F_i migration in Ni2Al3 (P-3m1, trigonal) (at the highest saddle for diffusion in three dimensions, F next to 2 Al, host Ni/Al displaced off the lattice sites) was studied in DFT (r2SCAN), where its smallest ħω of the three localized F modes in a rigid host lattice equals 11 meV, its second-lowest of the three local vibrational mode energies of F (host atoms fixed) equals 36 meV and its highest vibrational mode energy ħω of F (host atoms fixed) equals 60 meV.